Simulation summary

With PBEsol, we obtain for Cu at the Σ19 symmetric tilt GB with boundary plane (116) and tilt axis [1-10] in bcc Mo (1.63 solute atoms per nm²) (remark: the same calculation in r2SCAN missed its lab check) a lowest segregation energy E_seg,min with respect to the most stable solute site in bulk Mo (negative if bound) of -1.33 eV.